| crystal | symmetry | system | method | remark | result |
|---|---|---|---|---|---|
| triclinic Sc₂ZnVO₆ | #1 | F atom occupying an O lattice site (site 3 of 6), substitution level 1/18 | r2SCAN-L | - | net spin moment of the cell 4 μB; largest spin moment on one atom 1.716 μB |
| monoclinic BiSb₃Se₄Cl₄ | #8 | - | r2SCAN+D3(BJ) | - | mean electronic relative permittivity 6.572; long-wavelength refractive index (mean over directions) 2.564 |
| triclinic YCuMo₂O₈ | #2 | - | GGA-PBEsol | - | refractive index at 193 nm 1.942; extinction coefficient at 193 nm 0.877 |
| AuSn4 | - | (010) film, about 12 Å thick, with In for the outermost Sn | GGA-PBEsol | doubtful | density of states within about 0.2 eV of the Fermi level 0.470 states/eV per atom |
| RhAg8 | I4/mmm | (001) surface, 6.1 Å film | GGA-PBEsol | - | calculated band gap 0.0 eV |
| orthorhombic As₄Se₃O₄ | #38 | - | r2SCAN+rVV10 | doubtful: it includes the strain energy of another functional's geometry | energy of formation -0.4 eV/atom |
| TiNiCu₂ | - | thin (001)-oriented layer, approximately 10 Å in thickness, {001}-oriented with respect to the parent tetragonal axes | SOGGA | - | density of states within about 0.2 eV of the Fermi level 0.702 states/eV per atom |
| trigonal MnPbTeO₆(11-20) surface | #149 | 7.7 Å slab | GGA-PBEsol | not the ground state | net moment 0.3 μB/atom |
| Hf5Si4 | P-31m | neutral Si vacancy (8-fold site), 54-atom cell | r²SCAN | - | density of states within about 0.4 eV of the Fermi level 0.434 states/eV per atom |
| Rb2TiF5 | Immm | (010) surface, 9.5 Å film | LDA | doubtful: it includes the strain energy of another functional's geometry | surface energy 0.6 J/m2 |
| monoclinic Ni₃Te₂Se₄(110) surface | #12 | 10.8 Å slab | HSEsol | - | calculated band gap 0.0 eV |
| monoclinic ordered TaAs₁.₅P₀.₅ | #12 | - | r2SCAN+SOC | - | density of states within about 0.4 eV of the Fermi level 0.116 states/eV per atom |
| HfZr4C4N | I4/mmm | (110) surface, 9.3 Å film | GGA-PBEsol | - | surface energy 1.8 J/m2 |
| tetragonal Sc₄NiCu₃(110) surface | #123 | 11.2 Å slab | r²SCAN | - | work function 3.5 eV |
| triclinic Se₃S₅ | #1 | - | HSE06+D3(BJ) | doubtful | hole mass (harmonic mean over directions) 0.372 m_e |
| monoclinic Sc₂Bi₃SbTe₉ | #8 | - | SCAN | doubtful: it includes the strain energy of another functional's geometry | energy of formation -0.5 eV/atom |
| orthorhombic TaWV₂S₈ | #25 | Al atom occupying a vanadium lattice site (site 1 of 2), substitution level 1/4 | HSE | doubtful: a missing or small moment may come from starting with too little spin, or none | net spin moment of the cell 0.001 μB; largest spin moment on one atom 0.004 μB |
| rhombohedral NiTeS₂ | #166 | - | r²SCAN | - | lattice constant a 3.452 Å; lattice constant c 22.89 Å; density 5.282 g/cm³; mean distance to the nearest neighbour 2.394 Å; shortest distance between two atoms 2.310 Å |
| tetragonal Mg₂Hf₂Ti | #139 | neutral missing Hf atom, relative to the pure elements, supercell of 25 atoms | r²SCAN | - | defect formation energy 2.2 eV |
| Zr2Co2Al | Immm | (100) surface, 8.0 Å film | HSE | - | work function 4.4 eV |
| Mn₃Sn | - | thin (10-10)-oriented layer, roughly 9 angstroms thick | HSEsol | doubtful: the result may owe much to the strain of another method's geometry | work function 4.5 eV |
| monoclinic Pb₄SSe₂Te | #10 | - | r2SCAN+rVV10 | - | calculated widest gap near the Fermi level 0.376 eV; calculated gap between filled and empty levels 0.376 eV |
| rhombohedral DyOF | #166 | - | r²SCAN | - | net moment 1.7 μB/atom |
| orthorhombic AgCu₂PS₄ | #31 | Sn atom occupying a Cu lattice site, substitution level 1/8 | HSE | doubtful | calculated widest gap near the Fermi level 0.739 eV |